First-principles data

At the PBEsol level, polar orthorhombic (Pca21) HfO2 with Ba on 3.12% of the cation sites and compensating vacancies on 1.56% of the O sites ((001) layer strained biaxially by 0%, random alloy modelled by a single Hf31BaO63 SQS, no domain walls, long axis as 1 and polarization direction as 3, fluorite taken as the nonpolar reference) (remark: not checked against measurements) shows a piezoelectric stress coefficient e33 of -1.35 C m⁻², a piezoelectric stress coefficient e31 of -1.55 C m⁻², a piezoelectric stress coefficient e32 of -1.56 C m⁻², a piezoelectric stress coefficient e15 of -0.25 C m⁻² and a piezoelectric stress coefficient e24 of 0.59 C m⁻².
At the ωB97M-V/SMD//B3LYP-D4 with no outer waters level, the monoanion [Fe(C3H2O4)2(H2O)2]⁻ in water solution (octahedral, sextet, ligand bound by 4 carboxyl O; ligand, in any protonation state: malonate) shows a Fe partial atomic charge (IAO) of 1.91 e, a mean intrinsic atomic orbital charge per malonate ligand of -1.56 e, a ⟨q_IAO⟩ of the H₂O ligands of 0.10 e, a maximum hydrogen IAO charge of 0.438 e and an unpaired spin population on the Fe atom of 4.33.
At the HSE06 level, Sn_Ga point defect in suspended monolayer GaS (remark: such sites, shapes and spins missed their lab check) shows an overall spin moment when the charge is -1 of 0.0 μB, a nearest-neighbor distance of the Sn atom (to S) in the -1 charge state of 2.56 angstrom and a net atomic charge of Sn from Bader analysis, charge state -1 of 0.78 e.
According to RPBE, TiAl3-type TaPd3 (remark: not checked against measurements) has an a-axis Drude plasma energy squared of 20.9 eV² and a square of the intraband plasma energy along the c axis of 14.5 eV².
At the DD-PBE0 on HSE06 geometries level, interstitial Ni in GaN (charge +2, spin 1, about C3v symmetry, nucleus: Ni with 6 N at 2.08 to 2.33 Å and 6 Ga at 2.29 to 2.63 Å, part of the defect and with the most spin) (remark: transition-metal guests' couplings missed their lab check; much of the isotropic part may be the PAW potential's error; the orbital term is left out, and may be large) shows an A_iso(⁶¹Ni) of 61.1 MHz.
According to HSE06, a Si dangling bond (backed by three N) near the interface of SiO2 on Si3N4 (model 2) (at a depth of 2.3 Å in amorphous Si3N4 from interface 1) (remark: one site in one model; this method missed its lab check) has a one third of the trace of the 29Si hyperfine tensor A, atom with the most spin, charge state 0 of -1200.6 MHz.
At the r2SCAN level, an O atom (bonded to 2 Ga and 1 Zn; 3.02 Å from the defect) at interstitial H (charge -1; as H on metal; nearest metals Ga at 1.7 Å, Ga at 1.8 Å, Ga at 3.2 Å, Ga at 3.3 Å and Ga at 3.6 Å) in a-Ga-Zn-O (cation ratio Ga:Zn = 2:1) (remark: such values missed their lab check; a learned potential made the glass; usually not the lowest form at this charge; includes a lasting rearrangement of the glass) shows a C_Q (e²qQ/h) of ¹⁷O of 4.71 MHz and an asymmetry η_Q of the quadrupole coupling tensor of 0.77.
At the ωB97M-V//ωB97X-D3(BJ) level, the gas-phase dissociative ionization e⁻ + Hf(OiPr)4 → Hf(OiPr)3⁺ + OiPr + 2 e⁻ (remark: not checked against measurements) shows a 0 K thermochemical threshold energy of 10.88 eV.